Calculated properties

formula & space group & case & functional & remark & result \\
\hline
0.25 ML O(fcc)/Ir(111)-(2×2) & - & C atom (bonded to 3 H and Si) of intact adsorbed SiMeCl3, 0.98 nm⁻² coverage & RPBE ΔSCF on r2SCAN+rVV10 geometries & its lab check passed, but had no case like this; at best metastable, as a reacted form is lower & core-level C 1s binding energy (from the Fermi level, calibrated to one measured line) 284.46 eV \\
Si₂Cl₆ on a fluorinated β-Ga₂O₃(010) slab with 2.9 terminal and 8.7 bridging F per square nanometre & - & molecular adsorbate, areal density 0.73 nm⁻² & r2SCAN+rVV10 & not checked against measurements; the surface is metastable, as it has a lower form & adsorption energy (negative if bound) -1.03 eV \\
CH₃CH(CH₃)NCH(ads) → CH₃C(CH₃)NCH(ads) + H(ads) on NiSi(010) (Ni/Si termination, b < a < c) & - & - & rev-vdW-DF2 & not checked against measurements & reaction energy (each species adsorbed separately) 0.08 eV \\
H atom on Al-terminated θ-CuAl₂ (001) in the presence of 6.8 adsorbed I per nm² & - & in-plane cell area 1.46 nm² & optB88-vdW//rev-vdW-DF2 & the same calculation in rev-vdW-DF2 missed its lab check on clean surfaces; the surface itself rearranges & formation energy (against H2(g)) -0.11 eV; change in adsorption energy from the clean surface (positive if weaker) 0.03 eV \\
Si-C scission of SiF₃-CH₂F by F⁻ in water, modelling a low-k film before or after plasma exposure & - & plus 3 explicit H2O, etchant conc. 1 M, proceeding associatively on a path other than the lowest found & DLPNO-CCSD(T)/CBS//B3LYP-D4 plus ωB97M-V/SMD solvation & this method missed its lab check; rough, as a constrained structure stands in for a saddle & Gibbs energy barrier at 25 °C (largest rise from the reactants or any minimum reached first) 134.6 kJ/mol \\
(2×1)-reconstructed Si(100) surface with each dimer atom capped by a single F & - & etch step (*Si)2SiF2 + Cl2(g) → (*Si)SiClF2 + *SiCl (Cl2 breaking the Si-Si back bond; once the site has reacted with 1 F2), simulation cell of 1.18 nm² & r2SCAN+rVV10 & its k-points omit Γ, so the gap may be too wide & computed gap of the thin slab with its surface states (before the step) 1.45 eV; computed gap of the thin slab with its surface states (at the transition state) 1.08 eV \\
α-cristobalite SiO₂(101) surface with 4.9 single silanols/nm² & - & etch step (*O)3SiF + Cl2(g) → (*O)2SiClF + *OCl (Cl2 breaking the Si-O back bond), simulation cell of 1.63 nm² & r2SCAN+rVV10 & not checked against measurements & adsorption energy before reaction (negative if bound) -0.39 eV; reaction energy (from the separated reactants to the product) 1.82 eV; reaction energy (from the separated reactants to the product, at the best site found) 1.65 eV \\
reaction Al(iPr-amd)Cl* → AlCl* + iPr-amd* on Al-terminated NiAl(100) & - & iPr-amd: N,N'-diisopropylacetamidinate & rev-vdW-DF2 & DFT didn't follow the whole path & Al-N distance in the transition state (breaking bond) 3.09 Å; magnitude of the transition state's imaginary frequency (rigid slab) 68 cm-1; net Bader charge on the adsorbate in the transition state -2.71 e; zero-point correction to the forward barrier -0.04 eV \\
gas-phase metathesis reaction Ir(C5HF6O2)(CO)₂ + Al(CH₃)₃ ⟶ Ir(CH₃)(CO)₂ + Al(C5HF6O2)(CH₃)₂ & - & hfac: hexafluoroacetylacetonate & ωB97X-D3(BJ) & - & reaction entropy at 298 K and 1 bar 12.9 J/(mol K); zero-point contribution to the reaction enthalpy 0.1 kJ/mol \\
bare Cu(111) & - & O atom (in CO; bonded to C; one of 2 alike) of the adsorbed product of the step Co(C5H5)(CO)* → Co(C5H5)* + CO* (earlier: CoCp(CO)2 dissociates at its bond to CO), coverage 1.14 per nm² & r2SCAN+rVV10 & may be in another magnetic state; the product may have lower forms & bond length O-C 1.17 Å; height above the adsorbate-free surface's top heavy atom 2.6 Å \\
monoclinic HfO2 & P21/c & N on O's site next to Ta on Hf's site, charge +1, spin 1/2, on the O site with 3 Hf at a mean 2.08 Å, about C1 symmetry, nucleus: O with 3 Hf at 2.05 to 2.13 Å, 2.79 Å from the atom with the most spin & DD-PBE0 on HSE06 geometries & this charge is never the stable one; the sign means little, as η is near 1 & quadrupole coupling eQVzz/h of ¹⁷O 0.61 MHz \\
O-precovered Ru(0001) (0.25 ML, hcp sites, 2×2) & - & O atom (bonded to C and Si) of intact adsorbed Si(nPr)(OMe)3, 0.57 nm⁻² coverage & r2SCAN on r2SCAN+rVV10 geometries & - & Bader charge of O (ground state) -1.39 e; Bader charge of O (with the core hole, counting its charge) -0.79 e; adsorbate's gain of Bader electrons with the core hole (which overstates the charge transfer) 0.26 \\